First-principles data

crystal; symmetry; case; functional; remark; result
cubic Mo3Al; Pm-3n, no. 223; potassium diffusion via vacancies, Mo-substitutional, in a pair with V_Mo, rich limits at Δμ_i = 0 or zero vacancy formation energy, whichever is reached first, without other compounds; r2SCAN meta-GGA; "this method missed its lab check; diffusion in real samples may be far faster"; "diffusion activation energy at the equilibrium vacancy concentration under Mo-rich conditions 5.44 eV; diffusion activation energy at the equilibrium vacancy concentration under Al-rich conditions 5.10 eV"
hexagonal NbSi2; P6222, no. 180; cobalt diffusion via vacancies, Nb-substitutional, in a pair with V_Nb, rich limits at Δμ_i = 0 or zero vacancy formation energy, whichever is reached first, without other compounds; RPBE on r²SCAN geometries; "the same calculation in r2SCAN missed its lab check; an upper bound; diffusion in real samples may be far faster"; "diffusion activation energy at the equilibrium vacancy concentration under Nb-rich conditions 7.79 eV; diffusion activation energy at the equilibrium vacancy concentration under Si-rich conditions 6.21 eV"
MoP; P-6m2; Ti migration by the vacancy mechanism, on Mo's site, paired with a vacancy of Mo, rich limits set by the pure elements or spontaneous vacancies, ignoring other compounds; RPBE on r²SCAN geometries; "the same calculation in r2SCAN missed its lab check; a structure wasn't relaxed in its final electronic state; a saddle isn't fully relaxed; diffusion in real samples may be far faster"; "diffusion activation energy at the equilibrium vacancy concentration under Mo-rich conditions 5.90 eV; diffusion activation energy at the equilibrium vacancy concentration under P-rich conditions 4.64 eV"
MoSi2; I4/mmm; In migration by the vacancy mechanism, on Si's site, paired with a vacancy of Si, rich limits set by the pure elements or spontaneous vacancies, ignoring other compounds; RPBE on r²SCAN geometries; "the same calculation in r2SCAN missed its lab check; may not be converged with the cell's size; diffusion in real samples may be far faster"; "diffusion activation energy at the equilibrium vacancy concentration under Mo-rich conditions 2.00 eV; diffusion activation energy at the equilibrium vacancy concentration under Si-rich conditions 2.69 eV"
ZrB2; P6/mmm; Os migration by the vacancy mechanism, on Zr's site, paired with a vacancy of Zr, rich limits set by the pure elements or spontaneous vacancies, ignoring other compounds; PBEsol on r²SCAN geometries; "the same calculation in r2SCAN missed its lab check; may not be converged with the cell's size; diffusion in real samples may be far faster"; "diffusion activation energy at the equilibrium vacancy concentration under Zr-rich conditions 10.29 eV; diffusion activation energy at the equilibrium vacancy concentration under B-rich conditions 7.04 eV"
hexagonal TiB2; P6/mmm, no. 191; germanium diffusion via vacancies, Ti-substitutional, in a pair with V_Ti, rich limits at Δμ_i = 0 or zero vacancy formation energy, whichever is reached first, without other compounds; r2SCAN meta-GGA; "this method missed its lab check; may not be converged with the cell's size; diffusion in real samples may be far faster"; "diffusion activation energy at the equilibrium vacancy concentration under Ti-rich conditions 9.18 eV; diffusion activation energy at the equilibrium vacancy concentration under B-rich conditions 5.82 eV"
cubic Mo3Si; Pm-3n, no. 223; iridium diffusion via vacancies, Mo-substitutional, in a pair with V_Mo, rich limits at Δμ_i = 0 or zero vacancy formation energy, whichever is reached first, without other compounds; RPBE on r²SCAN geometries; "the same calculation in r2SCAN missed its lab check; an upper bound; diffusion in real samples may be far faster"; "diffusion activation energy at the equilibrium vacancy concentration under Mo-rich conditions 3.98 eV; diffusion activation energy at the equilibrium vacancy concentration under Si-rich conditions 3.57 eV"
TaC; Fm-3m; Pd migration by the vacancy mechanism, on C's site, paired with a vacancy of C, rich limits set by the pure elements or spontaneous vacancies, ignoring other compounds; r2SCAN meta-GGA; "this method missed its lab check; diffusion in real samples may be far faster"; "diffusion activation energy at the equilibrium vacancy concentration under Ta-rich conditions 3.21 eV; diffusion activation energy at the equilibrium vacancy concentration under C-rich conditions 3.84 eV"
MoC; P-6m2; Ag migration by the vacancy mechanism, on C's site, paired with a vacancy of C, rich limits set by the pure elements or spontaneous vacancies, ignoring other compounds; r2SCAN meta-GGA; "this method missed its lab check; an upper bound; diffusion in real samples may be far faster"; "diffusion activation energy at the equilibrium vacancy concentration under Mo-rich conditions 3.88 eV; diffusion activation energy at the equilibrium vacancy concentration under C-rich conditions 4.31 eV"
cubic HfC; Fm-3m, no. 225; platinum diffusion via vacancies, C-substitutional, in a pair with V_C, rich limits at Δμ_i = 0 or zero vacancy formation energy, whichever is reached first, without other compounds; PBEsol on r²SCAN geometries; "the same calculation in r2SCAN missed its lab check; diffusion in real samples may be far faster"; "diffusion activation energy at the equilibrium vacancy concentration under Hf-rich conditions 3.64 eV; diffusion activation energy at the equilibrium vacancy concentration under C-rich conditions 4.86 eV"
trigonal Ni2Al3; P-3m1, no. 164; silicon diffusion via vacancies, Ni-substitutional, in a pair with V_Ni, rich limits at Δμ_i = 0 or zero vacancy formation energy, whichever is reached first, without other compounds; optB86b-vdW on r²SCAN geometries; "the same calculation in r2SCAN missed its lab check; the whole cell distorts, so it may depend on the cell's size; an upper bound; diffusion in real samples may be far faster"; "diffusion activation energy at the equilibrium vacancy concentration under Ni-rich conditions 4.42 eV; diffusion activation energy at the equilibrium vacancy concentration under Al-rich conditions 2.87 eV"
tetragonal Ru2Al3; I4/mmm, no. 139; beryllium diffusion via vacancies, Ru-substitutional, in a pair with V_Ru, rich limits at Δμ_i = 0 or zero vacancy formation energy, whichever is reached first, without other compounds; RPBE on r²SCAN geometries; "the same calculation in r2SCAN missed its lab check; diffusion in real samples may be far faster"; "diffusion activation energy at the equilibrium vacancy concentration under Ru-rich conditions 4.83 eV; diffusion activation energy at the equilibrium vacancy concentration under Al-rich conditions 3.15 eV"
hexagonal Ta2AlC; P63/mmc, no. 194; indium diffusion via vacancies, substituting for Al, as a complex with a vacant Al site; optB86b-vdW on r²SCAN geometries; "the same calculation in r2SCAN missed its lab check; diffusion in real samples may be far faster"; activation energy for diffusion including the vacancy formation energy relative to bulk aluminum 3.45 eV
hexagonal Ti2AlC; P63/mmc, no. 194; scandium diffusion via vacancies, substituting for Al, as a complex with a vacant Al site; PBEsol on r²SCAN geometries; "the same calculation in r2SCAN missed its lab check; a structure wasn't relaxed in its final electronic state; diffusion in real samples may be far faster"; activation energy for diffusion including the vacancy formation energy relative to bulk aluminum 4.00 eV
cubic RuSi; Pm-3m, no. 221; osmium diffusion via vacancies, Ru-substitutional, in a pair with V_Ru, rich limits at Δμ_i = 0 or zero vacancy formation energy, whichever is reached first, without other compounds; r2SCAN meta-GGA; "this method missed its lab check; sensitive to the numerical settings; diffusion in real samples may be far faster"; "diffusion activation energy at the equilibrium vacancy concentration under Ru-rich conditions 5.69 eV; diffusion activation energy at the equilibrium vacancy concentration under Si-rich conditions 5.42 eV"
orthorhombic TiSi; Pnma, no. 62; nickel diffusion via vacancies, substituting for Ti, with an Ti vacancy partner, cell setting b < c < a, rich conditions bounded by the elemental phases or by spontaneous vacancy formation, other compounds neglected; RPBE on r²SCAN geometries; "the same calculation in r2SCAN missed its lab check; diffusion in real samples may be far faster"; "diffusion activation energy at the equilibrium vacancy concentration under Ti-rich conditions 5.77 eV; diffusion activation energy at the equilibrium vacancy concentration under Si-rich conditions 4.29 eV"